Calculated properties

When trigonal AcFeH6Li (space group P3m1, No. 156) is calculated with PBEsol (remark: without LO-TO splitting), the top zone-centre optical mode is 1810 cm⁻¹.
When trigonal CZr6 (space group P-31m, No. 162) is calculated with PBEsol, the cell length a is 5.641 Å, the unit cell dimension c is 5.192 Å, the density ρ is 6.493 g/cm^3 and the mean nearest-neighbor separation is 2.256 Å.
We ran PET-MAD-S 1.6 (machine-learned potential) on triclinic HgMg3S6Zn2 (space group P1, No. 1) (P1 configuration, 50% heteroatomic pairs) and found that its cell volume per atom is 22.2 Å^3/atom.
We ran HSE06 on Ag8In3Sn (space group R3m) and found that its cell volume per atom is 20.5 Å^3/atom.